Computed values

A Zn atom (bonded to 4 O; 3.91 Å from the defect) at interstitial H (charge -1; as H on metal; nearest metals Zn at 1.7 Å, Zn at 1.8 Å, Ga at 3.3 Å, In at 3.5 Å and In at 3.6 Å) in low-density a-InGaZnO4 (ρ = 5.24 g/cm³) was studied in r2SCAN meta-GGA (remark: not checked against measurements; a learned potential made the glass; usually not the lowest form at this charge; includes a lasting rearrangement of the glass; without the cell's charged background, about 0.2 eV higher per unit of positive charge; with the core hole its sign may differ), where its initial-state chemical shift of the Zn 1s binding energy from its mean in the defect-free film equals 0.17 eV and its initial-state zinc 1s core-electron binding energy minus that of the same atom without the defect equals -0.22 eV.